DFT results

clean Ru(0001), reaction Hf(NMe2)4 → Hf(NMe2)3* + NMe2* (Hf(NMe2)4 = tetrakis(dimethylamido)hafnium) at a full inhibitor layer of benzaldehyde (bound by benzaldehyde → C7H5O* + ½ H2; 2.5 per nm²), less one molecule per cell,, 1.57 nm² cell, gas at 10 Pa
functional: transition-state theory on optB88-vdW//r2SCAN+rVV10
remark: not checked against measurements; the inhibitors move aside, over an unknown barrier; with estimated vibrations
base-10 logarithm of the unimolecular rate constant from the adsorbed state in s⁻¹ at 250 °C: -0.6

a-Si$_3$N$_4$ with 4.3 NH$_2$/nm² and 4.3 NH/nm², reaction BuNH2 → C4H10N* + H* (by N-H scission, opening one of the surface's Si-N bonds; BuNH2 = butylamine), 1.16 nm² cell, gas at 10 Pa
functional: transition-state theory on optB88-vdW//r2SCAN+rVV10
remark: r2SCAN+rVV10 missed its lab check on sticking probabilities; its edge-sharing tetrahedra may be unusually reactive; one patch of a glass that a learned potential made; the slab has a lower form; with estimated vibrations
base-10 logarithm of the unimolecular rate constant from the adsorbed state in s⁻¹ at 250 °C: -1.3

amorphous HfO2 with 6.7 OH per nm², reaction imidazole → N2C3H3* + H* (by N-H scission), 1.19 nm² cell, gas at 10 Pa
functional: transition-state theory on optB88-vdW//r2SCAN+rVV10
remark: r2SCAN+rVV10 missed its lab check on sticking probabilities; one patch of a glass that a learned potential made; with estimated vibrations
base-10 logarithm of the unimolecular rate constant from the adsorbed state in s⁻¹ at 250 °C: 6.5

amorphous SiO$_2$ with 4.1 OH/nm², reaction O-H* + HfCp(NMe2)3 → O-Hf(C5H5)(NMe2)2* + HNMe2 (HfCp(NMe2)3 = (cyclopentadienyl)tris(dimethylamido)hafnium) at a full inhibitor layer of methanesulfonic acid (bound by MeSO3H + OH* → CH3SO3* + H2O; 3.4 per nm²), 1.45 nm² cell, gas at 10 Pa
functional: transition-state theory on ωB97M-V//r2SCAN+rVV10
remark: not checked against measurements; from a constrained structure, not a true saddle; one patch of a glass that a learned potential made; the slab has a lower form; with estimated vibrations
base-10 logarithm of the unimolecular rate constant from the adsorbed state in s⁻¹ at 250 °C: -8.5

amorphous Al$_2$O$_3$ with 7.2 OH/nm², reaction O-[C3H9Si]* + Mo(MeCp)(CO)2(NO) → O-Mo(CO)2(NO)* + [C3H9Si]MeCp (Mo(MeCp)(CO)2(NO) = dicarbonyl(methylcyclopentadienyl)(nitrosyl)molybdenum) at a full inhibitor layer of (dimethylamino)trimethylsilane (bound by SiMe3(NMe2) + H* → SiC3H9* + C2H7N; 2.7 per nm²), less one molecule per cell,, 1.11 nm² cell, gas at 10 Pa
functional: transition-state theory on optB88-vdW//r2SCAN+rVV10
remark: not checked against measurements; one patch of a glass that a learned potential made; the slab has a lower form; with estimated vibrations
base-10 logarithm of the unimolecular rate constant from the adsorbed state in s⁻¹ at 250 °C: -17.4

clean Cu(111), reaction [C5H4N]* + Hf(OtBu)4 → OtBu* + [C5H4N]Hf(OtBu)3* (Hf(OtBu)4 = tetrakis(tert-butoxo)hafnium) at a full inhibitor layer of pyridine (bound by pyridine → C5H4N* + ½ H2; 4.7 per nm²), 1.48 nm² cell, gas at 10 Pa
functional: transition-state theory on optB88-vdW//r2SCAN+rVV10
remark: not checked against measurements; a surface atom is drawn up, over an unknown barrier; from a constrained structure, not a true saddle; with estimated vibrations
base-10 logarithm of the unimolecular rate constant from the adsorbed state in s⁻¹ at 250 °C: -29.8

clean W(110), reaction MoOF4 → MoF4* + O*, 1.13 nm² cell, gas at 10 Pa
functional: transition-state theory on rev-vdW-DF2//r2SCAN+rVV10
remark: this method missed its lab check on sticking probabilities; a higher saddle may lie on the way; the adsorbed molecule has a nearly broken bond
base-10 logarithm of the unimolecular rate constant from the adsorbed state in s⁻¹ at 250 °C: 12.5